Calculated properties

With r²SCAN+rVV10, we obtain for non-crystalline Bi₂O₃-WO₃-TeO₂ (29.9 mol% Bi₂O₃ and 18.2 mol% TeO₂, balance WO₃) (remark: a learned potential made the glass) a harmonic heat capacity (100 K) of 0.146 J/(g K), a harmonic heat capacity (150 K) of 0.194 J/(g K), a harmonic heat capacity (200 K) of 0.229 J/(g K), a harmonic heat capacity (250 K) of 0.256 J/(g K), a harmonic heat capacity (300 K) of 0.275 J/(g K) and a harmonic heat capacity (400 K) of 0.302 J/(g K).

With r²SCAN with HSE06's shift, we obtain for non-crystalline Te₅₅Sb₃₇Se₈ (remark: a learned potential made the glass) a refractive index at 1550 nm of 4.999.